crystal  symmetry  method  electron effective mass along the lightest direction [m_0]  electron effective mass along the heaviest direction [m_0]  electron DOS mass mde [m_0]  NC (300 K) [cm^-3]  mh* [m_0]  minimum hole effective mass over all directions [m_0]
Ba3Ir2NiO9  P63/mmc  hybrid DFT (HSE06)  2.9  13  5.8  3.5e+20  8.6  7.5
Cd2Sn2Sb3P  C2  HSE06+SOC  0.032  0.042  0.029  1.2e+17  0.27  0.15
AgS3Ta  Cmcm  HSE06+SOC  0.39  0.58  0.48  8.3e+18  0.43  0.21
TlSe-type In0.5Ga0.5Se  -  HSE06+SOC  0.22  0.43  0.34  5e+18  0.37  0.26